DFT results

cyclo-C(CH₂CH₃)CH₂CH₂CH₂CHCH adsorbed on Mo(111)
functional: rev-vdW-DF2
remark: this method missed its lab check
formation energy referenced to gas-phase CH₄ and H₂: 4.98 eV

CH₃-precovered Rh(111) (7.9 CH₃ per nm²) with adsorbed CH₂, lateral cell area: 1.01 nm²
functional: rev-vdW-DF2
remark: this method missed its lab check on clean surfaces; the layer rearranges into a higher form than its reference, and a lower one may exist; the search may have missed a lower arrangement of the layer
formation energy referenced to gas-phase CH₄ and H₂: 1.63 eV
ΔE_ads relative to the clean surface (positive = weaker adsorption): 0.96 eV

single N-for-O substitution in an amorphous oxide with cation composition In:Ga:Zn = 1:4:1, on a threefold O site with Ga (1.81, 1.91 Å) and In (2.12 Å) neighbors in the defect-free host, Fermi energy at the conduction band edge, with respect to ½N₂ and ½O₂
functional: DFT-r2SCAN
remark: a learned potential made the glass; not checked against measurements, and a related check on crystals missed; a single hole may be bound too weakly; one site in one model
E^f (q = 0): 4.61 eV

Al(acac)(CH3) adsorbed on Al-terminated θ-CuAl2(001) precovered with 10.9 O per nm², 1.46 nm² cell, acac: acetylacetonate
functional: optB88-vdW//rev-vdW-DF2
remark: the same calculation in rev-vdW-DF2 missed its lab check on clean surfaces; the surface itself rearranges; the layer rearranges into a lower form than its reference; the layer has a lower arrangement that the search missed; may include a further rebuilding of the surface
ΔE_form (ref. Al(s), CH₄(g), H₂O(g), H₂(g)): 1.88 eV

Ru(CH₂C(CH)CH₂)* on Ru(101̄1)
functional: optB88-vdW//rev-vdW-DF2
remark: the same calculation in rev-vdW-DF2 missed its lab check
formation energy, ΔE_form, using solid Ru, CH₄ gas and H₂ gas as references: 3.40 eV

adsorbed CH₂CHCHC on the Mo–Si-terminated t-MoSi₂(110) surface (t = tetragonal)
functional: rev-vdW-DF2
remark: this method missed its lab check
formation energy referenced to gas-phase CH₄ and H₂: 3.45 eV

SiBrCl adsorbed on Si-terminated Mo3Si(110)
functional: optB88-vdW//rev-vdW-DF2
remark: the same calculation in rev-vdW-DF2 missed its lab check
reaction energy of formation from gaseous HCl, SiH₄, HBr and H₂: -2.69 eV

hydrogen interstitial (H_i) in a-In-Ga-Zn-O with In:Ga:Zn = 1:1:2, mean across sites, E_F at CBM, reservoir ½H₂
functional: DD-PBE0
remark: a learned potential made the glass; not checked against measurements; some of its traps are shallow in r2SCAN, and may ionise in a larger cell
E^f (q = -1): 0.17 eV